r²SCAN predicts that LiCa3RuO6 (space group R-3c) has a calculated band-gap energy of 1.55 eV. r2SCAN0 predicts that calcium ferrite-type CaAl2O4 (space group Pnma) has a calculated band-gap energy of 7.94 eV. HSE06+D3 gives tantalum(IV) iodide (space group C2/m) a calculated band-gap energy of 1.00 eV. HSE06 gives scandium orthoaluminate perovskite a calculated band-gap energy of 6.58 eV. HSE06 predicts that Sc4C3 (space group I-43d) has a calculated band-gap energy of 1.01 eV. r²SCAN predicts that TiVO3 (space group R-3) has a calculated band-gap energy of 0.62 eV. r2SCANh gives MoSb14O24 (space group P1) a calculated band-gap energy of 3.95 eV. HSE06 gives weberite-type Ba2U2O7 a calculated band-gap energy of 3.50 eV. r²SCAN predicts that NaAgGa6 (space group P4/mmm) has a calculated band-gap energy of 0.00 eV. HSE06 gives maleevite (BaSi2B2O8) a calculated band-gap energy of 7.53 eV. r²SCAN gives Zr3Ni4Si4 (space group Immm) a calculated band-gap energy of 0.00 eV. HSE06 gives Bi3ScSe6 (space group P21/m) a calculated band-gap energy of 1.18 eV.